LaYN2 (space group P4/mmm) | HSEsol (remark: doubtful: it includes the strain energy of another functional's geometry) | energy of mixing from LaN and YN in the Fm-3m structure 96.34 meV/atom